{"formula": "orthorhombic LaGaO3", "case": "Ga self-interstitial, at the defect's most favorable μ limit", "xc": "r2SCAN with HSE06 band edges", "remark": "further charges may be stable", "defect formation energy at mid-gap [eV]": 4.73}